Within revPBE, Sc2AlInN4 [Pmm2] (remark: doubtful: it includes the strain energy of another functional's geometry) is found to have a mixing energy relative to ScInN₂ and ScAlN₂ in the Pmmn structure of 61.99 meV atom⁻¹.